{"compound": "Na3HgBi", "space_group": "No. 160", "method": "r²SCAN+rVV10", "formation energy from the elements [eV atom⁻¹]": -0.35}